First-principles data

DFT (r2SCAN) gives GeInO7ScSi [C2] (C2 configuration, 100% heteroatomic pairs) a ΔHf of -2.66 eV per atom.
DFT (r2SCAN) predicts that CCr2Mo2N3 [P-6m2] (P-6m2 configuration, 20% heteroatomic pairs) has a theoretical electronic band gap of 0.00 eV.
MACE-MPA-0 (machine-learned potential) gives CoNi3Si4Ti4 [Pm] (under biaxial strain of -1% in the (001) plane) a strain energy per atom of 2.182 meV/atom and an average of the two in-plane principal stresses (tension taken as positive) of -2.683 GPa.
MACE-MPA-0 (machine-learned potential) gives Al2CaLaO6 [Fm-3m] (remark: without LO-TO splitting) a maximum zone-center phonon frequency (no LO-TO splitting) of 733 1/cm.
DFT (LDA) gives ordered Sn0.25Ge0.75Te [Pm] (remark: doubtful: the gap is so narrow that the bands may be crossed or inverted) a theoretical minimum direct band gap of 0.422 eV.
HSE06@PBE gives Al2PAs [P-4m2] (-2.4% biaxial strain in the (001) plane) a theoretical electronic band gap of 1.72 eV.
GLLB-SC gives Ge2N4Si [Cc] (under biaxial strain of -1.2% in the (001) plane) a theoretical electronic band gap of 4.45 eV.
rev-vdW-DF2 gives As2Ge2Te5 [P-3m1] a me* of 0.06 m0.
PET-OMAD-S (machine-learned potential) predicts that lutetium monosulfide [P63mc] has a total energy with respect to the NaCl-type structure of 307.8 meV/atom.
DFT (r2SCAN) gives Cd3ZnS4 [Cm] a hole eff. mass (directional harmonic avg.) of 0.427 m0.
GFN1-xTB (tight binding) predicts that ordered W0.75Mo0.25Se2 [Pmm2] (-1.5% [010] uniaxial strain) has a hole eff. mass (directional harmonic avg.) of 0.650 m0, a strain energy per atom of 1.096 meV/atom and a uniaxial stress σ (positive in tension) of -1.295 GPa.
DFT (r2SCAN) predicts that C4HfNbTa2 [Cm] (under biaxial strain of -1.5% in the (001) plane) has a density of states within about 0.2 eV of the Fermi energy of 0.291 states/eV per atom, a strain energy per atom of 11.73 meV/atom and an average of the two in-plane principal stresses (tension taken as positive) of -11.11 GPa.
DFT-PBEsol gives CdCrSSe [R3m] a total magnetic moment per atom of 0.00 μB/atom.
DFT-PBEsol gives a 2D form of MoNbTe4 an electron work function of 5.04 eV.
MS2 gives Ba2KO9Ta3 [P-3m1] a density of states within about 0.4 eV of the Fermi energy of 0.189 states/eV per atom.
DFT-PBEsol predicts that HfPb3S9Sn2 [Cmmm] has an atomic volume of 24.8 Å³ per atom.
DFT-PBE gives antifluorite disodium telluride (+0.8% [111] uniaxial strain) a lowest q = 0 optical phonon frequency ν_opt (minus sign if imaginary) of 126.6 1/cm and an average high-frequency dielectric constant of 4.329.
rev-vdW-DF2 predicts that Ca3I8Sn [P3m1] (under biaxial strain of -1% in the (0001) plane) has a unit-cell parameter a of 4.424 Å, a lattice parameter c of 28.17 Å, a mass density of 4.362 g/cm3, a mean nearest-neighbour distance of 3.140 Å, a d_min(I–first shell) of 3.123 Å and a maximum distance from I to its first-shell neighbors of 3.192 Å.
DFT (r2SCAN) predicts that hexagonal diamond elemental silicon [P63/mmc] has a lowest q = 0 optical phonon frequency ν_opt (minus sign if imaginary) of 110.0 1/cm.
DFT-PBE gives CeNi4Pb [Cmmm] (remark: doubtful) a density of states within about 0.2 eV of the Fermi energy of 1.570 states/eV per atom.
DFT-PBEsol gives ordered AlAs0.25Sb0.75 [Cm] (under biaxial strain of +0.75% in the (010) plane) a me* of 0.11 m0.
DFT-PBE predicts that CdZnS2 [P3m1] (remark: doubtful) has an εs of 10.0.
HSE06@PBE predicts that ordered W0.25Mo0.75Te2 [P-6m2] (+1% [0001] uniaxial strain) has a theoretical electronic band gap of 1.12 eV.
DFT-PBE predicts that a 2D form of ordered Hf0.5Zr0.5NBr has a theoretical electronic band gap of 1.84 eV.